DFT results

Crystal	Case	Functional	Remark	Result
amorphous SiO2 with 4.1 OH/nm²	reaction [C4H7O2]* + Mo(CO)6 → [C4H7O2]Mo(CO)5* + CO at a full inhibitor layer of butanoic acid (bound by nPrCOOH + OH* → C4H7O2* + H2O; 3.4 per nm²), less one molecule per cell,, 1.45 nm² cell, gas at 10 Pa	transition-state theory on rev-vdW-DF2//r2SCAN+rVV10	not checked against measurements; a higher saddle may lie on the way; an unconfirmed saddle; one patch of a glass that a learned potential made; the slab has a lower form; with estimated vibrations	log10 of the net turnover frequency in s⁻¹ at 150 °C, neglecting competing reactions -8.1; log10 of the net turnover frequency in s⁻¹ at 250 °C, neglecting competing reactions -6.5; log10 of the net turnover frequency in s⁻¹ at 350 °C, neglecting competing reactions -5.3
clean Ru(0001)	reaction Ru(chd)(CO)3 → Ru(chd)(CO)3* (between the inhibitors; Ru(chd)(CO)3 = tricarbonyl(1,3-cyclohexadiene)ruthenium) at a full inhibitor layer of 3-hexyne (bound by hexyne → C6H9* + ½ H2; 3.2 per nm²), less one molecule per cell,, 1.57 nm² cell, gas at 10 Pa	transition-state theory on optB88-vdW//r2SCAN+rVV10	not checked against measurements; from a constrained structure, not a true saddle; other bonds change too; the inhibitors move aside, over an unknown barrier; the top may be a constrained point on the way into the layer; with estimated vibrations	log10 of the net turnover frequency in s⁻¹ at 150 °C, neglecting competing reactions -3.1; log10 of the net turnover frequency in s⁻¹ at 250 °C, neglecting competing reactions -3.2; log10 of the net turnover frequency in s⁻¹ at 350 °C, neglecting competing reactions -3.3
amorphous Si3N4, surface groups: 4.3 NH2/nm² + 4.3 NH/nm²	reaction N-H* + Ru(PhEt)(Et-chd) → N-Ru(Et-chd)(PhEt·H)* (Ru(PhEt)(Et-chd) = (1-ethyl-1,4-cyclohexadiene)(ethylbenzene)ruthenium) at a full inhibitor layer of acetylacetone (enol) (bound by Hacac + NH2* → C5H7O2* + NH3; 3.4 per nm²), 1.16 nm² cell, gas at 10 Pa	transition-state theory on HSE06-D3(BJ)//r2SCAN+rVV10	not checked against measurements; crowded by its periodic images; from a constrained structure, not a true saddle; its edge-sharing tetrahedra may be unusually reactive; one patch of a glass that a learned potential made; the final products' energy is unknown; the slab has a lower form; with estimated vibrations	log10 of the net turnover frequency in s⁻¹ at 150 °C, neglecting competing reactions -94.5; log10 of the net turnover frequency in s⁻¹ at 250 °C, neglecting competing reactions -76.9; log10 of the net turnover frequency in s⁻¹ at 350 °C, neglecting competing reactions -65.0
amorphous HfO2 with 6.7 OH/nm²	reaction O-H* + PCl3 → O-PCl2* + HCl, 1.19 nm² cell, gas at 10 Pa	transition-state theory on r2SCAN+rVV10	this method missed its lab check on sticking probabilities; one patch of a glass that a learned potential made; other bonds change too; the adsorbed product is no minimum; with estimated vibrations	log10 of the net turnover frequency in s⁻¹ at 150 °C, neglecting competing reactions 1.7; log10 of the net turnover frequency in s⁻¹ at 250 °C, neglecting competing reactions 1.1; log10 of the net turnover frequency in s⁻¹ at 350 °C, neglecting competing reactions 0.7; log10 of the net turnover frequency in s⁻¹ at 450 °C, neglecting competing reactions 0.4
amorphous Al2O3 with 7.2 OH per nm²	reaction O-H* + MoO2Cl2 → O-MoO2Cl* + HCl at a full inhibitor layer of hexanethiol (bound by HexSH + OH* → C6H13S* + H2O; 4.5 per nm²), 1.11 nm² cell, gas at 10 Pa	transition-state theory on rev-vdW-DF2//r2SCAN+rVV10	not checked against measurements; one patch of a glass that a learned potential made; the slab has a lower form; with estimated vibrations	log10 of the net turnover frequency in s⁻¹ at 250 °C, neglecting competing reactions -12.2; log10 of the net turnover frequency in s⁻¹ at 400 °C, neglecting competing reactions -9.6; log10 of the net turnover frequency in s⁻¹ at 550 °C, neglecting competing reactions -7.8
bare W(110)	reaction [C2H3O2]* + HfCp(OMe)3 → OMe* + [C2H3O2]Hf(C5H5)(OMe)2* (HfCp(OMe)3 = (cyclopentadienyl)trimethoxohafnium) at a full inhibitor layer of acetic acid (bound by AcOH → C2H3O2* + ½ H2; 7.4 per nm²), less one molecule per cell,, 1.48 nm² cell, gas at 10 Pa	transition-state theory on r2SCAN+rVV10	not checked against measurements; from a constrained structure, not a true saddle; the final products' energy is unknown; with estimated vibrations	log10 of the net turnover frequency in s⁻¹ at 150 °C, neglecting competing reactions -56.4; log10 of the net turnover frequency in s⁻¹ at 250 °C, neglecting competing reactions -47.0; log10 of the net turnover frequency in s⁻¹ at 350 °C, neglecting competing reactions -40.7
clean Cu(111)	reaction HfCp(NMe2)3 → Hf(C5H5)(NMe2)2* + NMe2* (HfCp(NMe2)3 = (cyclopentadienyl)tris(dimethylamido)hafnium) at a full inhibitor layer of butanethiol (bound by BuSH → C4H9S* + ½ H2; 6.1 per nm²), 1.48 nm² cell, gas at 10 Pa	transition-state theory on r2SCAN+rVV10	not checked against measurements; a surface atom is drawn up, over an unknown barrier; from a constrained structure, not a true saddle; includes a rearrangement of the surface; the final products' energy is unknown; the inhibitors move aside, over an unknown barrier; with estimated vibrations	log10 of the net turnover frequency in s⁻¹ at 150 °C, neglecting competing reactions -39.0; log10 of the net turnover frequency in s⁻¹ at 250 °C, neglecting competing reactions -32.6; log10 of the net turnover frequency in s⁻¹ at 350 °C, neglecting competing reactions -28.2